Calculated properties

When 4H-AlN is calculated with r2SCAN+rVV10, the formation enthalpy is -1.67 eV atom⁻¹. Experiment gives AlN (wurtzite, P63mc) a formation enthalpy of -318.4 kJ/mol (300 K). When Cu5Zn2Al5 in R-3m is calculated with r²SCAN, the formation enthalpy is -0.17 eV atom⁻¹. When B3O3N in R32 is calculated with HSE06, the formation enthalpy is -2.12 eV atom⁻¹. We ran r²SCAN on tetragonal CsAl(CN2)2 in I-42d and found that its formation enthalpy is -0.61 eV atom⁻¹. We ran r2SCAN+rVV10 on Bi3O4F2 in P42/mnm and found that its formation enthalpy is -1.54 eV atom⁻¹. When rhombohedral BeAlTiO3(BO3) in R3 is calculated with r2SCAN+U, the formation enthalpy is -3.04 eV atom⁻¹. When tetragonal Ba4SrO4 in I4/m is calculated with r²SCAN, the formation enthalpy is -2.40 eV atom⁻¹. When monoclinic TaOI3 in C2/m is calculated with r2SCAN+rVV10, the formation enthalpy is -1.26 eV atom⁻¹. When cooperite (PtS) is calculated with r2SCAN+rVV10, the formation enthalpy is -0.52 eV atom⁻¹. As measured, it has a formation enthalpy of -81.6 kJ/mol (cooperite). When monoclinic LiMg2Be8AlN8 in C2/m is calculated with HSE06, the formation enthalpy is -1.12 eV atom⁻¹. When orthorhombic ordered Hf0.5Zr0.5Si in Amm2 is calculated with r²SCAN, the formation enthalpy is -0.92 eV atom⁻¹. We ran r²SCAN on cubic NaCd12In in Fm-3c and found that its formation enthalpy is -0.02 eV atom⁻¹.